First-principles data

Calculations on F loss from WF6* to give WF5* and F* on the Si-terminated (112) facet of tetragonal-phase WSi2 already covered by 14.5 F adatoms per nm² (1.24 nm² cell) with harmonic transition-state theory on RPBE//rev-vdW-DF2 (remark: the surface itself rearranges; the layer rearranges into a lower form than its reference; the barrier may be too high, as the path starts above the reactants' lowest state; counts from the reactant's rearranged layer; the top may be too high, as its layer is in a higher form than the reactant's; may include a further rebuilding of the surface; no saddle, and the path may rise further; may be too fast, as any rise to the separated fragments isn't counted; the reactant is unbound in this method, so this means little) yield a log10 of the forward rate constant in s⁻¹ (200 °C) of 1.6, a log10 of the forward rate constant in s⁻¹ (300 °C) of 3.6 and a log10 of the forward rate constant in s⁻¹ (400 °C) of 5.1. With DFT (PBEsol), we obtain for Ag on the Al sublattice at the Σ5 (310)[001] symmetric tilt GB of Cu3Au-type Al3Sc (one solute atom per 1.06 nm²) (remark: not checked against measurements) a segregation energy from a substitutional site in bulk Al3Sc (negative if bound) (most stable site) of -0.51 eV. Calculations on interstitial H near the Al2O3/As-terminated GaAs(001) interface (3.5 Å into the amorphous Al2O3 from interface 2, the lower As-terminated (001) face of GaAs against Al2O3, bonded to 1 O at charge +1, bonded to 1 Al at charge -1) with HSE06 hybrid DFT (remark: one site in one model) yield a net spin moment (charge state -1) of 0.00 μB, a length of the H atom's shortest bond, to Al (charge state -1) of 1.612 Å and an intrinsic atomic orbital (IAO) charge of the H atom (charge state -1) of -0.26 e. With G0W0@ωB97X-D3(BJ)//ωB97X-D3(BJ), we obtain for gaseous ZrF4(NCMe) (name: (acetonitrile)tetrafluorozirconium) (remark: not checked against measurements) a binding energy of occupied level 7 (counted from the highest, with levels of like energy grouped) of 16.5 eV, a binding energy of occupied level 8 (counted from the highest, with levels of like energy grouped) of 17.4 eV, a binding energy of occupied level 9 (counted from the highest, with levels of like energy grouped) of 18.9 eV, a binding energy of occupied level 10 (counted from the highest, with levels of like energy grouped) of 26.4 eV, a binding energy of occupied level 11 (counted from the highest, with levels of like energy grouped) of 30.3 eV and a binding energy of occupied level 12 (counted from the highest, with levels of like energy grouped) of 34.2 eV. Calculations on a substitutional Re impurity at the Ga site in ordered Ga0.875Al0.125As in No. 216 (an ordered alloy, on the 4a site with 4 As neighbours at a mean 2.46 Å) with DD-RSH-CAM yield a highest stable charge of 1 e. Calculations on an ordered monolayer of the alcohol C10H5F17O (R-OH → RO* + ½ H2, R = 1H,1H,2H,2H-perfluorodecyl) on pristine W(110) (3.54 molecules per nm², 1 per cell) with rev-vdW-DF2 (remark: this kind of calculation missed its lab check) yield a monolayer thickness (from the uncoated surface's top atom to the molecules', not counting H) of 13.9 Å. Calculations on a surface Al atom (bonded to 3 N, and to Cl of the adsorbate; 0.1 Å above the adsorbate-free surface's top heavy atom; one of 5 alike) beside reacted TaCl5 (split into Cl4Ta (on Al and N) and Cl (on Al)) on AlN(10-10) (clean surface) (coverage 1.08 per nm²) with HSE06 ΔSCF on r2SCAN+rVV10 geometries (remark: its lab check passed, but had no case like this; other products may be lower) yield a core-level Al 2p3/2 binding-energy shift (relative to the substrate's own line) of 1.13 eV. Calculations on SiH4* + Cl* → SiH3* + HCl* on Ni/Si-terminated NiSi(111) with 6.9 Cl·nm⁻² preadsorbed (1.16 nm² cell) with RPBE//rev-vdW-DF2 (remark: the surface itself rearranges; DFT didn't follow the whole path; it binds differently on the clean surface) yield an energy of the transition state less that on the clean surface, both relative to the gas of 1.62 eV.